Simulation summary

When antifluorite potassium hexachloroplatinate(IV) is calculated with r²SCAN+rVV10, the average QTAIM charge of K is 0.88 e, the average QTAIM charge of Pt is 1.06 e and the average QTAIM charge of Cl is -0.47 e. We ran r²SCAN on Rh2ZnIn2 (Immm) and found that its electronic density of states at the Fermi level N(E$_{F}$) is 0.31 per eV per atom. We ran r²SCAN+U shifted to the HSE06 gap on Sr$_{2}$LaWO$_{6}$ (C2/m, no. 12) and found that its RI at 589 nm (vibration direction 9° from a) is 2.16, its n(589 nm) at 13° from the b axis is 2.23 and its refractive index (589 nm, 30° from c) is 2.26. We ran r²SCAN on Y$_{2}$O$_{2}$(CN$_{2}$) (yttrium oxycyanamide) (P6$_{3}$/mmc, no. 194) and found that its Y-site V$_{zz}$ is 5.76 ×10²¹ V/m², its asymmetry parameter η of the Y EFG tensor is 0.00, its C-site V$_{zz}$ is -4.23 ×10²¹ V/m², its asymmetry parameter η of the C EFG tensor is 0.00, its O-site V$_{zz}$ is -0.71 ×10²¹ V/m² and its asymmetry parameter η of the O EFG tensor is 0.00. We ran r²SCAN+rVV10 on Y$_{2}$PdTe (R$\bar{3}$m, no. 166) and found that its partial DOS of Y 4d states at E$_{F}$ per eV and Y atom is 0.90, its partial DOS of Pd 4d states at E$_{F}$ per eV and Pd atom is 0.051, its partial DOS of Te 5s states at E$_{F}$ per eV and Te atom is 0.010 and its partial DOS of Te 5p states at E$_{F}$ per eV and Te atom is 0.098. We ran r²SCAN+U on NiV$_{2}$O$_{6}$ (nickel metavanadate) (C2/c, no. 15) and found that its band-gap shift per unit pressure is -30.9 meV/GPa, its theoretical volume deformation potential of the band gap a$_{V}$ is 2.17 eV, its logarithmic volume derivative of the magnetic moment is -0.05 and its incompressibility K is 70.3 GPa. When YPt$_{5}$Sn$_{2}$ (Immm, no. 71) is calculated with r²SCAN, the absorption cross section per unit volume of a small sphere in water from 400 to 700 nm is 14 μm²/μm³ and the absorption cross section per unit volume of a small sphere in water from 700 to 1350 nm is 5.1 μm²/μm³. When GdP$_{5}$ (P2$_{1}$/m, no. 11) is calculated with r²SCAN, the elastic constant C$_{11}$ is 105 GPa, the elastic constant C$_{12}$ is 38.3 GPa, the elastic constant C$_{13}$ is 35.2 GPa, the elastic constant C$_{22}$ is 172 GPa, the elastic constant C$_{23}$ is 35.8 GPa and the elastic constant C$_{33}$ is 141 GPa. When C$_{20}$H$_{24}$Cd$_{2}$Cl$_{4}$N$_{2}$O$_{4}$ (P$\bar{1}$, no. 2) is calculated with r²SCAN+rVV10, the B/G ratio is 2.12, the longitudinal sound velocity v$_{L}$ is 3.11 km/s, the shear wave velocity is 1.68 km/s, the average speed of sound is 1.87 km/s, the Debye temperature is 252 K and the minimum lattice thermal conductivity is 0.74 W/(m·K). We ran r²SCAN+U on Ba$_{2}$CoF$_{6}$ (P$\bar{1}$, no. 2) and found that its elastic constant C$_{45}$ is 0.1 GPa, its elastic constant C$_{46}$ is -0.1 GPa and its elastic constant C$_{56}$ is 0.2 GPa. We ran r²SCAN+U on RaCuTe$_{2}$O$_{7}$ (Ama2, no. 40) and found that its size of the spin moment per copper atom with spin-orbit interaction included is 0.71 μB. When LaPd$_{6}$Pt$_{6}$ (Immm, no. 71) is calculated with r²SCAN, the real permittivity ε′ at 633 nm is -9.4 and the ε$_{2}$ at 633 nm is 20. When Ti$_{4}$Pd$_{3}$Pt (Pmmm, no. 47) is calculated with r²SCAN, the Drude plasma frequency is 4.94 eV, the RMS Fermi velocity is 3.64 ×10⁵ m/s, the ρ·λ is 7.89 ×10⁻¹⁶ Ω m², the lowest plasma frequency ω$_{p}$ is 4.47 eV, the max. plasma freq. is 5.35 eV and the ρ$_{0λ}$ along the best axis is 6.60 ×10⁻¹⁶ Ω m². When FrBrF4 (Immm) is calculated with r²SCAN shifted to the HSE06 gap, the refractive index n along [100] at λ = 589 nm is 1.46, the index of refraction for b-polarized light (589 nm) is 1.78 and the n$_{c}$(589 nm) is 1.79. When HgI$_{2}$Br$_{8}$ (C2/m, no. 12) is calculated with r²SCAN+rVV10, the Hg–Br nearest-neighbor distance is 2.43 Å, the I–Br nearest-neighbor distance is 2.64 Å and the NN Br–Br separation is 2.66 Å. When K$_{2}$Na$_{2}$ThO$_{4}$ (C2/m, no. 12) is calculated with r²SCAN shifted to the HSE06 gap, the refractive index (589 nm, 21° from c) is 1.70, the index of refraction for b-polarized light (589 nm) is 1.73 and the RI at 589 nm (vibration direction 58° from a) is 1.79. When K$_{2}$GeF$_{6}$ (potassium hexafluorogermanate) (P$\bar{3}$m1, no. 164) is calculated with r²SCAN, the Ge quadrupolar coupling constant C$_{Q}$ (absolute value) is 4.56 MHz, the highest zero-field quadrupole resonance frequency of the Ge nuclei is 0.760 MHz, the F-site V$_{zz}$ is 13.2 ×10²¹ V/m² and the asymmetry parameter η of the F EFG tensor is 0.10. We ran r²SCAN+rVV10 on Ba$_{3}$Ca$_{2}$As$_{4}$ (C2/m, no. 12) and found that its absorptive part of the interband relative permittivity at 0.5 eV is 1.5, its absorptive part of the interband relative permittivity at 0.75 eV is 0.66, its absorptive part of the interband relative permittivity at 1 eV is 0.84, its absorptive part of the interband relative permittivity at 1.25 eV is 0.84, its absorptive part of the interband relative permittivity at 1.5 eV is 0.75 and its absorptive part of the interband relative permittivity at 2 eV is 3.4. When InSe$_{2}$ (C2/m, no. 12) is calculated with r²SCAN+rVV10, the DOS effective mass m*$_{DOS}$ (holes) is 1.4 m_0, the valence band effective density of states N$_{v}$ at 300 K is 4.3e+19 cm^-3 and the energy separation between the two highest valence bands is 0.85 eV. We ran r²SCAN on Sr$_{2}$CuO$_{2}$F$_{2}$ (I4/mmm, no. 139) and found that its density-of-states mass of conduction electrons is 2.8 m_0, its 300 K effective density of conduction-band states N$_{C}$ is 1.1e+20 cm^-3, its CB1–CB2 separation within the CBM spin channel is 3.99 eV, its hole effective mass m$_{p}$* is 0.52 m_0, its DOS effective mass m*$_{DOS}$ (holes) is 2.8 m_0 and its valence band effective density of states N$_{v}$ at 300 K is 1.2e+20 cm^-3. When HfZr$_{2}$FeRh$_{2}$Al$_{3}$ (Amm2, no. 38) is calculated with r²SCAN, the elastic constant C$_{11}$ is 170 GPa, the elastic constant C$_{12}$ is 130 GPa, the elastic constant C$_{13}$ is 128 GPa, the elastic constant C$_{22}$ is 217 GPa, the elastic constant C$_{23}$ is 97.5 GPa and the elastic constant C$_{33}$ is 213 GPa. We ran r²SCAN on Au4GaSnSb2 (I4/mmm) and found that its Drude plasma frequency is 8.16 eV, its RMS Fermi velocity is 11.8 ×10⁵ m/s, its ρ·λ is 9.57 ×10⁻¹⁶ Ω m², its lowest plasma frequency ω$_{p}$ is 7.74 eV, its max. plasma freq. is 8.36 eV and its ρ$_{0λ}$ along the best axis is 9.10 ×10⁻¹⁶ Ω m². When Cs$_{3}$Ag$_{2}$BiBr$_{8}$ (P$\bar{3}$m1, no. 164) is calculated with r²SCAN+rVV10, the Ag-site V$_{zz}$ is -11.3 ×10²¹ V/m², the asymmetry parameter η of the Ag EFG tensor is 0.00, the Bi-site V$_{zz}$ is -0.27 ×10²¹ V/m², the asymmetry parameter η of the Bi EFG tensor is 0.00, the Bi quadrupolar coupling constant C$_{Q}$ (absolute value) is 2.74 MHz and the highest zero-field quadrupole resonance frequency of the Bi nuclei is 0.457 MHz. We ran r²SCAN on Rh$_{3}$CuZn$_{2}$ (Cmmm, no. 65) and found that its magnetization is 0.082 T and its electron spin polarisation at ε$_{F}$ is -34 %.